With PBE0-D3(BJ)/SMD//B3LYP-D4, we obtain for Ge-Ge scission by HF<sub>2</sub>⁻(aq) (Ge model cluster: Ge(GeH<sub>3</sub>)(OH)<sub>2</sub>-GeH<sub>3</sub>) (explicit solvation by 3 further H2O, 1 mol dm⁻³ etchant, direct mechanism involving no adduct, as an alternative to the lowest route found) (remark: this method missed its lab check; ωB97M-V's barriers for Ge and SiGe are far above those from measured etch rates) a free energy of activation ΔG<sub>act</sub> (25 °C, max. rise from reactants or any prior minimum) of 141.8 kJ/mol.
With LC-ωPBE-D3(BJ)/SMD//B3LYP-D4, we obtain for the aqueous Si(NHSiH<sub>3</sub>)<sub>2</sub>(OH)-OSiH<sub>3</sub> + HF + H<sub>3</sub>O⁺ reaction (Si–O cleavage, silicon oxynitride cluster model) (3 extra explicit H2O, [preassociated etchant] = 1 M, associative mechanism) (remark: this method missed its lab check) a free energy of activation ΔG<sub>act</sub> (25 °C, max. rise from reactants or any prior minimum) of 47.6 kJ/mol and a log10 of the pseudo-first-order Eyring rate constant per bond in s⁻¹ at 25 °C and 1 mol/L preassociated etchant of 4.5.
With PBE0-D3(BJ)/SMD//B3LYP-D4, we obtain for the aqueous cleavage of the Ga-O bond of Ga(OH)2(H2O)-OGa(OH)2(H2O) (a cluster model of Ga2O3) by NH2OH (by its O) (3 further explicit waters, etchant at 1 mol/L, a path on which the metal first binds the new group) (remark: this method missed its lab check; the metal has fewer neighbors than in many solids, so may react far more easily than its film; the metal may hold too few waters; ωB97M-V's barriers on metals are below measured ones; forms with a further bridge, which can be much lower, were left out) a free energy of activation ΔG<sub>act</sub> (25 °C, max. rise from reactants or any prior minimum) of 41.0 kJ/mol and a log10 k (Eyring, per bond, k in s⁻¹, 25 °C, 1 M etchant) of 5.6.
With ωB97M-V/C-PCM//B3LYP-D4, we obtain for the wet-etch step in which H<sub>3</sub>PO<sub>4</sub> in water breaks the Si-Ge bond of the SiGe cluster model SiH<sub>2</sub>(GeH<sub>3</sub>)-GeH<sub>3</sub> (explicit solvation by 3 further H2O, 1 mol dm⁻³ etchant, direct mechanism involving no adduct, as an alternative to the lowest route found) (remark: this method missed its lab check; ωB97M-V's barriers for Ge and SiGe are far above those from measured etch rates) a free energy of activation ΔG<sub>act</sub> (25 °C, max. rise from reactants or any prior minimum) of 122.4 kJ/mol.
Calculations on the aqueous cleavage of the Si-O bond of Si(OH)3-OSO2OH (a cluster model of SiO2 in sulfuric acid) by acid hydrolysis with H3O⁺ (3 further explicit waters, etchant at 1 mol/L, associative path) with ωB97M-V/SMD//B3LYP-D4 (remark: this method missed its lab check; probably too high, as the hydronium must stay beside the bond) yield a free energy of activation ΔG<sub>act</sub> (25 °C, max. rise from reactants or any prior minimum) of 32.9 kJ/mol, a log10 k (Eyring, per bond, k in s⁻¹, 25 °C, 1 M etchant) of 7.0 and a base-10 logarithm of the second-order rate constant per bond in L/(mol·s) from the Eyring equation at 25 °C and infinite dilution of 7.0.
With LC-ωPBE-D3(BJ)/SMD//B3LYP-D4, we obtain for Si-H bond breaking by aqueous OH⁻ etchant on silicon (SiH<sub>2</sub>(SiH<sub>3</sub>)-H cluster model) (1 M etchant, 3 more waters treated explicitly, associative channel, distinct from the lowest-lying path found) (remark: this method missed its lab check) a free energy of activation ΔG<sub>act</sub> (25 °C, max. rise from reactants or any prior minimum) of 83.4 kJ/mol.
Calculations on the cleavage of the B–O bond in the [BF<sub>2</sub>(OH)-OH]⁻ anion by aqueous HF (1 M etchant, +3 explicit H2O, dissociative route) with DLPNO-CCSD(T)/CBS//B3LYP-D4 plus ωB97M-V/SMD solvation (remark: this method missed its lab check; rough, as its top isn't a saddle) yield a free energy of activation ΔG<sub>act</sub> (25 °C, max. rise from reactants or any prior minimum) of 62.6 kJ/mol and a log10 k (Eyring, per bond, k in s⁻¹, 25 °C, 1 M etchant) of 1.8.
Calculations on Si–N bond cleavage in SiF<sub>3</sub>-NH<sub>2</sub> (silicon nitride cluster model) via acid hydrolysis with aqueous H<sub>3</sub>O⁺ (3 added explicit waters, c(etchant) = 1 mol/L, along the associative path) with r2SCAN-D4/SMD//B3LYP-D4 (remark: this method missed its lab check; probably too high, as the hydronium must stay beside the bond; ωB97M-V's Si-N barriers are far below those from measured etch rates) yield an activation free energy at 25 °C (largest rise from the reactants or any earlier minimum, on or off the pathway) of 57.5 kJ/mol and a log10 k (Eyring, per bond, k in s⁻¹, 25 °C, 1 M etchant) of 2.7.